DFT results

At the r2SCAN+rVV10 level, a (001)-oriented surface of orthorhombic Hf₅Co₂Te₂ in #63 (non-spin-polarized) shows a surface formation energy of 0.86 J m-2.

At the r2SCAN+rVV10 level, the (21-32) surface of SrRh3Zn2 in P6/mmm shows a surface formation energy of 1.77 J m-2.

According to HSE06, rhombohedral CdNi₂TeO₆ in #146 has a calculated lowest direct bandgap of 2.94 eV and a bandgap calculated with spin–orbit coupling (SOC) of 2.81 eV.

According to r2SCANh, monoclinic CsBiMgSe₃ in #11 has a calculated lowest direct bandgap of 2.63 eV, a bandgap calculated with spin–orbit coupling (SOC) of 1.79 eV, a volumetric mass density of 4.79 g/cm³ and an E_compound − E_competing phases of 14 meV atom⁻¹.

At the the study of a defect (r2SCAN, against HSE06's band edges) level, the point defect Ta_Mo in rhombohedral Ba₃Mo₂O₉ in #167 shows a ΔE_f of the defect at midgap under optimal growth conditions for its formation of 0.69 eV.

According to r2SCAN, a (111)-oriented surface of tetragonal Hf₂Ga in #140 has a surface formation energy of 2.04 J m-2.

At the r2SCAN level, a (103)-oriented surface of tetragonal ZrFe₂Si₂ in #139 shows a surface formation energy of 1.78 J m-2.

At the r2SCAN+rVV10 level, monoclinic sodium indium double tungstate in #13 shows a smallest separation ΔE_min to the next band for near-edge hole states of 0.04 eV, a minimum eigenvalue of the hole effective-mass tensor of 1.91 mₑ, a hole effective mass in the heaviest direction of 20.08 mₑ, a splitting between the spin-up and spin-down valence band maxima of 0.00 eV and an energy separation between the highest and second-highest valence bands at the VBM k-point of 0.22 eV.

According to r2SCAN+rVV10, monoclinic TlBi in #11 has an E_f of 0.00 eV/atom.

According to the study of adsorption in HSE06+D4 (starting from r2SCAN's structures), a (110)-oriented surface of orthorhombic IrCuB in #43 has a H adsorption energy (HSE06+D4) of -0.68 eV, a S adsorption energy (HSE06+D4) of -1.75 eV and a hydrogen adsorption energy minus sulfur adsorption energy using HSE06 with the D4 dispersion correction of 1.07 eV.

According to r2SCANh, monoclinic CaVSiO₅ in #14 has a largest atomic magnetic moment of 0.73 μB, a μ_0M_s of 0.00 T and a ferromagnetic stabilization energy relative to the lowest competing magnetic order of -2 meV per magnetic atom.

According to r2SCAN, a dilute Th solute in tetragonal Zr₈N₅ in #115 has an enthalpy of solution of Th substituting for Zr of 1.07 eV, a solution energy of Th on the Zr site at saturation of 1.07 eV and a relaxation volume of Th on the Zr site of 9.9 Å3.

According to r2SCAN, monoclinic Ti₁₅ReS₃₂ in #8 has an incompressibility of 51 GPa.

At the r2SCAN level, the neutral point defect V_Mg in orthorhombic LuMg₂Ir in #63 (magnesium chemical potential at its upper limit) shows a defect formation energy of 1.62 eV.

At the r2SCAN level, tetragonal Ti₄VSiSb₂ in #140 shows a volume of 16.9 Å³ per atom.

According to MS2, orthorhombic Mg₂Ag₅Sn in #55 has a volumetric mass density of 8.12 g/cm³ and an electronic density of states at the Fermi level N(E_F) of 0.28 per eV per atom.